DFT results

r2SCAN gives Au₄GeO₄ (P4₂/n) a C33 of 105.5 GPa, a C44 of 11.88 GPa, a VRH Poisson's ratio of 0.436 and a longitudinal acoustic velocity (polycrystalline average) of 3.029 km/s.
r2SCAN gives Cd₃Y₃Au₂Ag (P6̄2m) a C33 of 88.24 GPa, a C44 of 43.36 GPa, a VRH Poisson's ratio of 0.361, a longitudinal acoustic velocity (polycrystalline average) of 3.614 km/s, an isotropic aggregate VS of 1.685 km/s and a θD from elastic constants of 199.7 K.
r2SCAN gives Nb₄Co₃ (P6/mmm) a C33 of 427.4 GPa, a C44 of 82.28 GPa, a VRH Poisson's ratio of 0.279, a longitudinal acoustic velocity (polycrystalline average) of 6.423 km/s, an isotropic aggregate VS of 3.557 km/s and a θD from elastic constants of 484.7 K.
PBEsol predicts that Y₃Sc₂ (R3̄m) has a C33 of 90.86 GPa, a C44 of 23.95 GPa, a VRH Poisson's ratio of 0.262, a longitudinal acoustic velocity (polycrystalline average) of 4.314 km/s, an isotropic aggregate VS of 2.451 km/s and a θD from elastic constants of 267.9 K.
PBEsol predicts that Zr6MoRh (I4/mmm) has a C33 of 161.5 GPa, a C44 of 43.04 GPa, a VRH Poisson's ratio of 0.330, a longitudinal acoustic velocity (polycrystalline average) of 4.832 km/s, an isotropic aggregate VS of 2.435 km/s and a θD from elastic constants of 300.7 K.
PBEsol predicts that Mg2CdHgSe4 (I-4) has a C33 of 62.13 GPa, a C44 of 21.44 GPa, a maximum zone-centre phonon frequency ω_max of the modelled cell of 287.5 cm⁻¹, a VRH Poisson's ratio of 0.365, a longitudinal acoustic velocity (polycrystalline average) of 3.662 km/s and an isotropic aggregate VS of 1.689 km/s.
r2SCAN gives Mn₅Si (P6̄2m) a C33 of 540.3 GPa, a C44 of 76.40 GPa, a VRH Poisson's ratio of 0.356, a longitudinal acoustic velocity (polycrystalline average) of 7.270 km/s, an isotropic aggregate VS of 3.433 km/s and a θD from elastic constants of 524.2 K.
PBEsol predicts that RhPt₄ (R3̄m) has a C33 of 422.2 GPa, a C44 of 74.63 GPa, a VRH Poisson's ratio of 0.367, a longitudinal acoustic velocity (polycrystalline average) of 4.497 km/s, an isotropic aggregate VS of 2.062 km/s and a θD from elastic constants of 282.1 K.
r2SCAN gives LaPt₄Pd (P6/mmm) a C33 of 334.3 GPa, a C44 of 71.46 GPa, a VRH Poisson's ratio of 0.322, a longitudinal acoustic velocity (polycrystalline average) of 4.308 km/s, an isotropic aggregate VS of 2.206 km/s and a θD from elastic constants of 277.7 K.
HSE06+D3(BJ) gives NbMo3S4Se4 (P-6m2) a C33 of 86.97 GPa, a C44 of 26.54 GPa and a VRH Poisson's ratio of 0.214.
PBEsol predicts that Zr₄TiIn₃ (I4/mmm) has a C33 of 150.9 GPa, a C44 of 76.99 GPa, a VRH Poisson's ratio of 0.299, a longitudinal acoustic velocity (polycrystalline average) of 4.741 km/s, an isotropic aggregate VS of 2.537 km/s and a θD from elastic constants of 306.8 K.
PBEsol predicts that Hf₃C (P6₃22) has a C33 of 258.5 GPa, a C44 of 59.72 GPa, a VRH Poisson's ratio of 0.303, a longitudinal acoustic velocity (polycrystalline average) of 4.321 km/s, an isotropic aggregate VS of 2.295 km/s and a θD from elastic constants of 293.2 K.
PBEsol gives BaSrZn₂SiSn (P3m1) a C33 of 54.72 GPa, a C44 of 31.51 GPa, a VRH Poisson's ratio of 0.233, a longitudinal acoustic velocity (polycrystalline average) of 4.060 km/s, an isotropic aggregate VS of 2.397 km/s and a θD from elastic constants of 264.5 K.
PBEsol predicts that CaYPd₄Al₂ (P6̄m2) has a C33 of 101.2 GPa, a C44 of 36.02 GPa, a VRH Poisson's ratio of 0.310, a longitudinal acoustic velocity (polycrystalline average) of 4.477 km/s, an isotropic aggregate VS of 2.351 km/s and a θD from elastic constants of 295.5 K.